Simulation summary

Within LAK on r2SCAN geometries, an O atom (bonded to 2 Ga and 1 Zn; 2.99 Å from the defect) at an O vacancy (charge 0; the missing O was bonded to 1 Ga and 2 Zn; nearest metals Zn at 1.5 Å, Ga at 1.7 Å, Zn at 1.9 Å, Zn at 3.2 Å and Zn at 3.5 Å) in amorphous InGaZnO4 cooled from the melt at 3 K/ps (remark: such values missed their lab check; a learned potential made the glass) is found to have a ¹⁷O quadrupole coupling constant (C_Q) of 4.37 MHz.